Relaxed structures from a DFT study of (CH3)3CNH2 adsorbed on Ru(0001) precovered with 1.9 (Cp) per nm²

They can include metastable forms and reference structures, such as a clean host or a free molecule. Learned potentials proposed many of the starting structures, and made any amorphous part.

A slab (C19H26NRu100), relaxed in rev-vdW-DF2 with the first 50 atoms held:
146
Lattice="13.5531 0 0 -6.7765 11.7373 0 0 0 25" pbc="T T F"
Ru 0 1.565 6
Ru 2.711 1.565 6
Ru 5.421 1.565 6
Ru 8.132 1.565 6
Ru 10.842 1.565 6
Ru -1.355 3.912 6
Ru 1.355 3.912 6
Ru 4.066 3.912 6
Ru 6.777 3.912 6
Ru 9.487 3.912 6
Ru -2.711 6.26 6
Ru 0 6.26 6
Ru 2.711 6.26 6
Ru 5.421 6.26 6
Ru 8.132 6.26 6
Ru -4.066 8.607 6
Ru -1.355 8.607 6
Ru 1.355 8.607 6
Ru 4.066 8.607 6
Ru 6.776 8.607 6
Ru -5.421 10.955 6
Ru -2.711 10.955 6
Ru 0 10.955 6
Ru 2.711 10.955 6
Ru 5.421 10.955 6
Ru 1.355 0.782 8.138
Ru 4.066 0.782 8.138
Ru 6.777 0.782 8.138
Ru 9.487 0.782 8.138
Ru 12.198 0.782 8.138
Ru 0 3.13 8.138
Ru 2.711 3.13 8.138
Ru 5.421 3.13 8.138
Ru 8.132 3.13 8.138
Ru 10.843 3.13 8.138
Ru -1.355 5.477 8.138
Ru 1.355 5.477 8.138
Ru 4.066 5.477 8.138
Ru 6.777 5.477 8.138
Ru 9.487 5.477 8.138
Ru -2.711 7.825 8.138
Ru 0 7.825 8.138
Ru 2.711 7.825 8.138
Ru 5.421 7.825 8.138
Ru 8.132 7.825 8.138
Ru -4.066 10.172 8.138
Ru -1.355 10.172 8.138
Ru 1.355 10.172 8.138
Ru 4.066 10.172 8.138
Ru 6.777 10.172 8.138
Ru 9.492 3.908 10.246
Ru 0.01 1.563 10.28
Ru 2.717 1.561 10.298
Ru 5.417 1.567 10.283
Ru 8.127 1.566 10.285
Ru 10.848 1.557 10.274
Ru -1.351 3.914 10.263
Ru 1.359 3.913 10.268
Ru 4.061 3.912 10.257
Ru 6.777 3.913 10.265
Ru -2.712 6.265 10.271
Ru 0.004 6.264 10.262
Ru 2.704 6.257 10.273
Ru 5.419 6.259 10.291
Ru 8.129 6.257 10.273
Ru -4.071 8.613 10.283
Ru -1.36 8.611 10.274
Ru 1.35 8.606 10.259
Ru 4.06 8.61 10.283
Ru 6.771 8.613 10.276
Ru -5.414 10.965 10.258
Ru -2.711 10.96 10.285
Ru -0.008 10.955 10.263
Ru 2.71 10.951 10.274
Ru 5.419 10.955 10.259
Ru 1.371 0.821 12.339
Ru 6.798 0.758 12.32
Ru 9.45 0.773 12.316
Ru 0.014 3.115 12.319
Ru 2.718 3.136 12.332
Ru 10.862 3.118 12.319
Ru 5.392 3.15 12.316
Ru -1.351 5.467 12.337
Ru 4.052 5.473 12.331
Ru 2.72 7.827 12.315
Ru 5.386 7.802 12.32
Ru 8.147 7.843 12.321
Ru -2.737 7.874 12.323
Ru -4.054 10.148 12.33
Ru -1.344 10.186 12.329
Ru 1.339 10.184 12.319
Ru 4.071 0.769 12.427
Ru 12.181 0.795 12.376
Ru 8.132 3.123 12.37
Ru 1.365 5.47 12.431
Ru 6.749 5.492 12.441
Ru 9.486 5.489 12.363
Ru 0.003 7.843 12.403
Ru 4.052 10.167 12.434
Ru 6.785 10.156 12.362
C 9.152 4.147 14.432
C 6.408 11.621 14.443
C 11.849 0.439 14.504
C 7.84 3.521 14.489
C 6.854 4.618 14.534
C 0.406 5.14 14.517
C -0.985 5.621 14.454
C 9.008 5.592 14.476
C 7.558 5.87 14.523
C -0.907 7.086 14.464
C 0.472 7.494 14.537
C 4.903 9.824 14.544
C 6.337 10.167 14.482
C 1.293 6.265 14.557
C 4.139 11.036 14.555
H 0.52 0.45 14.733
N 4.128 0.996 14.678
H 4.915 1.658 14.739
H 10.063 3.623 14.739
H -1.414 10.245 14.713
H 3.283 1.57 14.814
H -1.74 7.719 14.785
H 0.669 4.146 14.884
H 5.851 4.495 14.944
H 7.152 6.792 14.944
H 4.541 8.872 14.935
H -3.94 10.373 14.891
H 11.634 1.392 14.992
H 7.682 2.57 15.003
H -1.773 5.101 15.004
H 2.298 6.234 14.979
H 9.731 6.235 14.983
H 0.802 8.429 14.992
H 7.094 9.57 14.997
H 3.128 11.117 14.955
H -0.387 11.486 15.472
C -1.298 10.883 15.613
C 4.243 0.016 15.815
C -3.791 10.892 15.857
H -4.685 11.498 16.071
H -1.156 10.22 16.481
H -3.701 10.129 16.645
C 4.379 0.823 17.116
H 5.288 1.444 17.099
H 3.51 1.484 17.259
H 4.443 0.15 17.984

A slab (C19H26NRu100), relaxed in rev-vdW-DF2 with the first 50 atoms held:
146
Lattice="13.5531 0 0 -6.7765 11.7373 0 0 0 25" pbc="T T F"
Ru 0 1.565 6
Ru 2.711 1.565 6
Ru 5.421 1.565 6
Ru 8.132 1.565 6
Ru 10.842 1.565 6
Ru -1.355 3.912 6
Ru 1.355 3.912 6
Ru 4.066 3.912 6
Ru 6.777 3.912 6
Ru 9.487 3.912 6
Ru -2.711 6.26 6
Ru 0 6.26 6
Ru 2.711 6.26 6
Ru 5.421 6.26 6
Ru 8.132 6.26 6
Ru -4.066 8.607 6
Ru -1.355 8.607 6
Ru 1.355 8.607 6
Ru 4.066 8.607 6
Ru 6.776 8.607 6
Ru -5.421 10.955 6
Ru -2.711 10.955 6
Ru 0 10.955 6
Ru 2.711 10.955 6
Ru 5.421 10.955 6
Ru 1.355 0.782 8.138
Ru 4.066 0.782 8.138
Ru 6.777 0.782 8.138
Ru 9.487 0.782 8.138
Ru 12.198 0.782 8.138
Ru 0 3.13 8.138
Ru 2.711 3.13 8.138
Ru 5.421 3.13 8.138
Ru 8.132 3.13 8.138
Ru 10.843 3.13 8.138
Ru -1.355 5.477 8.138
Ru 1.355 5.477 8.138
Ru 4.066 5.477 8.138
Ru 6.777 5.477 8.138
Ru 9.487 5.477 8.138
Ru -2.711 7.825 8.138
Ru 0 7.825 8.138
Ru 2.711 7.825 8.138
Ru 5.421 7.825 8.138
Ru 8.132 7.825 8.138
Ru -4.066 10.172 8.138
Ru -1.355 10.172 8.138
Ru 1.355 10.172 8.138
Ru 4.066 10.172 8.138
Ru 6.777 10.172 8.138
Ru 2.713 6.255 10.242
Ru 0 1.567 10.263
Ru 2.72 1.562 10.29
Ru 5.42 1.563 10.277
Ru 8.126 1.567 10.265
Ru 10.837 1.567 10.264
Ru -1.35 3.92 10.268
Ru 1.359 3.911 10.289
Ru 4.064 3.904 10.267
Ru 6.777 3.911 10.294
Ru 9.487 3.905 10.276
Ru -2.712 6.262 10.256
Ru 0.001 6.262 10.273
Ru 5.426 6.263 10.274
Ru 8.136 6.258 10.265
Ru -4.069 8.602 10.27
Ru -1.359 8.61 10.281
Ru 1.349 8.606 10.267
Ru 4.062 8.612 10.281
Ru 6.784 8.606 10.261
Ru -5.426 10.952 10.258
Ru -2.713 10.962 10.293
Ru -0.005 10.959 10.26
Ru 2.703 10.962 10.286
Ru 5.415 10.967 10.277
Ru 1.35 0.791 12.318
Ru 6.781 0.761 12.327
Ru 0.035 3.12 12.33
Ru 2.695 3.117 12.332
Ru 8.094 3.139 12.331
Ru 5.42 3.15 12.333
Ru 4.085 5.436 12.322
Ru 6.791 5.439 12.324
Ru -1.39 5.508 12.322
Ru 9.504 5.487 12.322
Ru -2.721 7.82 12.326
Ru 2.696 7.825 12.349
Ru 5.425 7.806 12.344
Ru -4.043 10.163 12.311
Ru -1.37 10.162 12.326
Ru 1.33 10.195 12.323
Ru 4.032 10.177 12.314
Ru 4.077 0.79 12.419
Ru 9.473 0.779 12.441
Ru 12.198 0.779 12.373
Ru 10.839 3.16 12.361
Ru 1.357 5.461 12.387
Ru -0.028 7.843 12.438
Ru 8.147 7.811 12.436
Ru 6.803 10.173 12.373
C 11.85 2.301 14.45
C 2.281 6.341 14.442
C 5.759 9.226 14.435
C 10.241 0.59 14.55
C 11.698 0.854 14.488
C 9.555 1.851 14.538
C 10.551 2.93 14.501
C 0.928 5.829 14.5
C 0.027 7.001 14.537
C 7.231 7.404 14.531
C 2.257 7.802 14.467
C 5.807 7.773 14.472
C 0.834 8.189 14.52
C 7.105 9.759 14.501
C 8.019 8.6 14.556
N 3.826 0.655 14.657
H 2.89 1.081 14.733
H -0.776 2.806 14.741
H 4.873 9.796 14.729
H -3.095 11.375 14.743
H 6.544 0.676 14.811
H 5.383 2.929 14.829
H 3.15 5.754 14.756
H 8.543 2.001 14.917
H 10.374 3.912 14.942
H 7.575 6.439 14.909
H 0.504 9.151 14.916
H 12.414 0.236 15.033
H 0.682 4.888 14.996
H -0.978 6.958 14.958
H 5.043 7.176 14.974
H 3.015 8.37 15.011
H -4.529 8.657 14.974
H 7.344 10.701 14.999
H 3.045 11.428 15.005
C 4.826 2.635 15.739
H 3.847 3.142 15.71
C 6.019 0.424 15.753
C 4.664 1.12 15.815
H -0.87 11.065 15.783
H 6.65 0.737 16.599
H 5.385 3.001 16.613
C 3.929 0.732 17.107
H 2.942 1.22 17.158
H -2.997 11.379 17.161
H 4.507 1.041 17.99

A slab (C19H26NRu100), relaxed in rev-vdW-DF2 with the first 50 atoms held:
146
Lattice="13.5531 0 0 -6.7765 11.7373 0 0 0 25" pbc="T T F"
Ru 0 1.565 6
Ru 2.711 1.565 6
Ru 5.421 1.565 6
Ru 8.132 1.565 6
Ru 10.842 1.565 6
Ru -1.355 3.912 6
Ru 1.355 3.912 6
Ru 4.066 3.912 6
Ru 6.777 3.912 6
Ru 9.487 3.912 6
Ru -2.711 6.26 6
Ru 0 6.26 6
Ru 2.711 6.26 6
Ru 5.421 6.26 6
Ru 8.132 6.26 6
Ru -4.066 8.607 6
Ru -1.355 8.607 6
Ru 1.355 8.607 6
Ru 4.066 8.607 6
Ru 6.776 8.607 6
Ru -5.421 10.955 6
Ru -2.711 10.955 6
Ru 0 10.955 6
Ru 2.711 10.955 6
Ru 5.421 10.955 6
Ru 1.355 0.782 8.138
Ru 4.066 0.782 8.138
Ru 6.777 0.782 8.138
Ru 9.487 0.782 8.138
Ru 12.198 0.782 8.138
Ru 0 3.13 8.138
Ru 2.711 3.13 8.138
Ru 5.421 3.13 8.138
Ru 8.132 3.13 8.138
Ru 10.843 3.13 8.138
Ru -1.355 5.477 8.138
Ru 1.355 5.477 8.138
Ru 4.066 5.477 8.138
Ru 6.777 5.477 8.138
Ru 9.487 5.477 8.138
Ru -2.711 7.825 8.138
Ru 0 7.825 8.138
Ru 2.711 7.825 8.138
Ru 5.421 7.825 8.138
Ru 8.132 7.825 8.138
Ru -4.066 10.172 8.138
Ru -1.355 10.172 8.138
Ru 1.355 10.172 8.138
Ru 4.066 10.172 8.138
Ru 6.777 10.172 8.138
Ru 0.002 1.564 10.274
Ru 2.718 1.561 10.285
Ru 5.417 1.56 10.284
Ru 8.128 1.571 10.271
Ru 10.844 1.565 10.261
Ru -1.356 3.91 10.276
Ru 1.358 3.911 10.288
Ru 4.061 3.903 10.255
Ru 6.776 3.911 10.284
Ru 9.48 3.917 10.266
Ru -2.713 6.262 10.269
Ru 0.001 6.265 10.271
Ru 2.705 6.26 10.262
Ru 5.413 6.255 10.251
Ru 8.13 6.262 10.271
Ru -4.064 8.607 10.282
Ru -1.356 8.609 10.279
Ru 1.351 8.612 10.253
Ru 4.069 8.609 10.292
Ru 6.781 8.605 10.27
Ru -5.424 10.956 10.258
Ru -2.711 10.96 10.278
Ru -0.004 10.962 10.252
Ru 2.712 10.966 10.282
Ru 5.428 10.958 10.273
Ru 1.354 0.775 12.328
Ru 6.784 0.772 12.325
Ru 0.043 3.106 12.318
Ru 2.713 3.123 12.327
Ru 5.43 3.128 12.324
Ru 8.095 3.123 12.329
Ru 4.064 5.426 12.315
Ru -1.377 5.489 12.322
Ru 9.515 5.49 12.323
Ru -2.707 7.834 12.32
Ru -4.06 10.178 12.321
Ru -1.355 10.176 12.319
Ru 1.337 10.197 12.318
Ru 4.069 10.171 12.314
Ru 6.806 10.194 12.322
Ru 4.072 0.773 12.42
Ru 9.476 0.77 12.387
Ru 12.213 0.775 12.441
Ru 10.859 3.144 12.36
Ru 1.353 5.447 12.431
Ru 6.777 5.471 12.379
Ru -0.023 7.84 12.406
Ru 2.696 7.83 12.351
Ru 5.432 7.832 12.361
Ru 8.166 7.847 12.44
C 5.809 6.493 14.44
C 9.96 0.644 14.515
C 12.072 1.697 14.541
C 9.757 2.075 14.456
C 11.046 2.755 14.483
C 0.586 5.858 14.522
C 7.132 5.892 14.49
C 2.013 6.03 14.514
C 8.101 7.006 14.533
C -0.036 7.199 14.511
C 2.327 7.472 14.467
C 5.929 7.943 14.475
C 1.034 8.166 14.47
C 7.372 8.244 14.523
C 11.42 0.419 14.556
N 4.083 1.033 14.658
H 4.867 1.698 14.739
H 3.228 1.601 14.757
H 8.823 2.559 14.76
H 4.913 5.961 14.763
H 0.926 9.198 14.813
H -3.78 10.258 14.803
H -1.314 10.389 14.788
H -0.476 1.871 14.929
H 0.091 4.984 14.949
H 2.702 5.285 14.912
H 7.758 9.177 14.934
H 11.175 3.711 14.997
H 7.312 4.946 15.005
H 9.103 6.898 14.951
H -1.007 7.399 14.965
H 3.167 7.879 15.037
H 5.198 8.572 14.988
H 5.089 11.256 14.981
H 2.476 11.706 14.999
C -3.827 10.862 15.73
C -1.326 11.004 15.709
H -4.776 11.423 15.725
H -0.447 11.668 15.678
C 4.152 0.061 15.802
H -3.825 10.174 16.59
H -1.231 10.33 16.575
C 4.118 0.871 17.107
H 3.191 1.462 17.178
H 4.974 1.562 17.162
H 4.163 0.202 17.979
